{"compound": "MgBeSnPbP4", "space_group": "Aem2", "method": "r²SCAN", "electron effective mass m* [m0]": 0.22}
{"compound": "Ru5CoNi2", "space_group": "I4/mmm", "system": "at a pressure of 4 GPa", "method": "OFR2", "near-Fermi-level density of states (DOS, window half-width ≈ 0.2 eV) [states/eV per atom]": 1.089, "spin polarization P close to the Fermi level [%]": 1.48, "largest local spin magnetic moment μ_spin [μ_B]": 1.292}
{"compound": "Ca2MnS3", "space_group": "P-3m1", "method": "MACE-MPA-0 (machine-learned potential)", "remark": "not the ground state", "volume per atom [Å3/atom]": 21.4}
{"compound": "Co3PtPd", "space_group": "R3m", "system": "FM state", "method": "GGA-PBEsol", "near-Fermi-level density of states (DOS, window half-width ≈ 0.4 eV) [states/eV per atom]": 1.052, "spin polarization P close to the Fermi level [%]": -64.11, "largest local spin magnetic moment μ_spin [μ_B]": 1.896}
{"compound": "Sr2AgMg", "space_group": "P21/m", "method": "PET-OMat-S (machine-learned potential)", "formation energy [eV/atom]": -0.17}
{"compound": "Sc6S2OSe6", "space_group": "Imm2", "system": "-3.6% biaxial strain parallel to (001), zero out-of-plane strain", "method": "PET-MAD-S 1.6 (machine-learned potential)", "strain energy [meV atom⁻¹]": 10.86, "avg. in-plane stress (+ = tension) [GPa]": -1.745}
{"compound": "Cd3Mg3TeS3Se2", "space_group": "Cm", "method": "HSE06", "calculated minimum direct band gap [eV]": 2.125}
{"compound": "chalcopyrite BeSiN2", "space_group": "I-42d", "method": "PET-OMAD-S (machine-learned potential)", "formation energy [eV/atom]": -1.37}